Simulation summary

When the reaction MoF6 → MoF6* (between the inhibitors) at a full inhibitor layer of pyridine (bound by pyridine → C5H4N* + ½ H2; 4.7 per nm²), less one molecule per cell, on bare W(110) slab (in-plane cell area 1.48 nm², pressure of the gas 10 Pa) is calculated with transition-state theory on r2SCAN+rVV10 (remark: not checked against measurements; from a constrained structure, not a true saddle; other bonds change too; the adsorbed precursor is ionized, so this holds only at about one per cell; the inhibitors move aside, over an unknown barrier; the top may be a constrained point on the way into the layer; with estimated vibrations), the log10 of the net turnover frequency in s⁻¹ at 250 °C, neglecting competing reactions is 4.2, the log10 of the net turnover frequency in s⁻¹ at 400 °C, neglecting competing reactions is 4.1 and the log10 of the net turnover frequency in s⁻¹ at 550 °C, neglecting competing reactions is 4.0.
When a P interstitial defect in monoclinic hafnium oxide (chemical potentials referenced to the elemental phases) is calculated with rev-vdW-DF2 with HSE06 band edges (remark: a lower state may be missing; not checked against measurements), the defect formation energy with E_F halfway between the VBM and CBM is 3.03 eV and the most stable charge state with the Fermi level at midgap is 3 e.
We ran harmonic transition-state theory on RPBE//rev-vdW-DF2 on dissociation of adsorbed SiClCH3 into adsorbed SiCH3 and an adsorbed Cl atom on Si-terminated MnP-type RhSi(011) (axes b < a < c) and found that its log10(k_1/s⁻¹), forward step, T = 200 °C is 10.9, its log10(k_1/s⁻¹), forward step, T = 300 °C is 11.2, its log10(k_1/s⁻¹), forward step, T = 400 °C is 11.5 and its base-10 logarithm of the per-site reverse rate constant in s⁻¹ at 300 °C and unit coverages is 8.3.
When Zn migration by the interstitial mechanism in 4H-SiC (P63mc) (path: the lowest for long-range travel within one plane, charge 0) is calculated with r2SCAN (remark: a rival form or path lies close; not checked against measurements), the lowest principal value of the migration dipole tensor, P_saddle − ⟨P_ground⟩ with the ground state averaged over its orientations (positive when it dilates the lattice) is -5.0 eV, the ΔP_2 (ΔP_1 ≤ ΔP_2 ≤ ΔP_3), principal values of the saddle-point elastic dipole minus the orientation-averaged ground-state dipole, positive = expansive is -4.7 eV and the largest principal value of the saddle-point elastic dipole tensor relative to the orientationally averaged ground-state dipole tensor (positive for lattice expansion) is 9.3 eV.
When the titanium aluminum nitride TiAlN2 (I4_1/amd) (alloy with ordered site occupancies) is calculated with PBEsol on r2SCAN geometries, the heat of formation is -1.5 eV/atom.
When nitrogen at the coincidence-lattice interface of rhodium (111) with the titanium-terminated (111) face of TiN (solute coverage 1 atom per 1.00 nm², 16:13 coincidence cell, 13.9° rotation, TiN strained -0.4% and -0.4%) is calculated with RPBE (remark: the same calculation in r2SCAN missed its lab check; an idealized interface, with no sites tried inside the TiN; the conductor would break within itself first), the Δ(2γ_int) per solute atom in the Rice-Wang model, solute on the TiN fracture surface (negative = embrittling) is -2.34 eV.
When interstitial hydrogen in amorphous indium gallium zinc oxide (In:Ga:Zn = 1:4:1) (N = 174 atoms, sample 8, E_F − E_CBM = 0, with respect to ½H2) is calculated with HSE06 (remark: a learned potential made the glass; not checked against measurements; includes a lasting rearrangement of the glass), the minimum formation energy across sites in the -1 charge state (O–H configuration with two electrons trapped nearby) is -0.14 eV.
We ran ωB97M-V//r2SCAN+rVV10 on the etch reaction SnF4(s) + HCOOH(g) → SnF3(HCOO)(g) + HF(g) of bulk SnF4 (I4/mmm) (remark: only r2SCAN+rVV10 has a lab check's verdict) and found that its ΔE_overall per atom removed is 1.78 eV.
When W-doped InGaZnO4 (R3m, 6.25% of In sites, 7.7×10²⁰ cm⁻³) (crystal with Ga and Zn in separate layers, periodic array of neutral dopants, at the undoped r2SCAN lattice, site symmetry 3m, no spin-orbit coupling) is calculated with TASK on r2SCAN geometries (remark: the same calculation in HSE06 missed its lab check; dopant states pin the Fermi level, so the carrier count is an estimate), the computed doping-induced band gap change between the host-like band edges is 0.011 eV.
When a periodically ordered alloy containing 1 Si_N per 8 N lattice sites in AlN (aluminum nitride) (P6_3mc) (hexagonal wurtzite, P3m1-symmetric Al8N7Si cell with no net charge, stretched along [0001], free of lateral and shear stress) is calculated with r2SCAN (remark: run without spin, though a magnetic state lies lower at the highest stress), the Cauchy stress at 10.4% tensile strain is 25.5 GPa, the Cauchy stress at 10.7% tensile strain is 25.4 GPa and the Cauchy stress at 11% tensile strain is 25.0 GPa.
We ran ωB97M-V//r2SCAN+rVV10 on the reaction Zr(acac)2* + 2 F* → Zr vacancy + ZrF2(acac)2(g) at a top Zr atom (originally bonded to 6 F) on non-crystalline ZrF4 (1.39 nm² supercell) (remark: not checked against measurements; a state may be metastable; crowded by its periodic images; one site of one small amorphous model) and found that its E_des of the etch product is 3.81 eV.
When dimethylbis(methylcyclopentadienyl)hafnium adsorbed on a-SiO2 (4.1 OH/nm²) (in-plane cell area 1.45 nm², pressure of the gas 10 Pa) is calculated with transition-state theory on HSE06-D3(BJ)//r2SCAN+rVV10 (remark: not checked against measurements; one patch of a glass that a learned potential made; the slab has a lower form), the log10 θ_eq of the intact molecule at 250 °C, neglecting reactions is -2.6.
We ran HSE06 on Cu replacing In in cubic indium oxide (charge +1, spin 3/2, on the In site with 6 O at a mean 2.18 Å, about C1 symmetry, nucleus: Cu with 6 O at 1.99 to 2.08 Å, part of the defect and with the most spin) (remark: the ground state is unsure) and found that its Voronoi atomic spin population ρ is 1.026 electrons, its N_s↑ − N_s↓ in the atom's PAW sphere is -0.010 electrons, its integrated p spin density inside the atomic PAW sphere is -0.014 electrons and its d-projected spin magnetization within the atom's PAW sphere is 1.066 electrons.
When the reaction Ru(C6H6)(chd)* → Ru(cyclo[CCHCHCHCHCH])(chd)* + H* on Ru(0001) precovered with 1.3 C6H6 per nm² (1.59 nm² cell, chd: 1,3-cyclohexadiene) is calculated with RPBE//rev-vdW-DF2 (remark: the barrier may be too high, as the path starts above the reactants' lowest state; the reactant is unbound in this method, so this means little), the transition-state energy relative to the adsorbed reactant is 0.59 eV.
We ran rev-vdW-DF2 on the reaction Rh(EtCp)(chd)* → Rh(chd)* + (EtCp)* on Rh(111) (chd: 1,3-cyclohexadiene) (remark: this method puts whole depositions too far uphill) and found that its energy change of the surface reaction, each species adsorbed on its own is -2.06 eV.
When (1-ethyl-1,4-cyclohexadiene)(ethylbenzene)ruthenium adsorbed on a full inhibitor layer of 3-hexyne (bound by hexyne → C6H9* + ½ H2; 2.8 per nm²) on bare TiN(100) (1.78 nm² cell) is calculated with optB88-vdW//r2SCAN+rVV10 (remark: not checked against measurements), the molecular ΔE_ads (negative for binding) is -1.07 eV.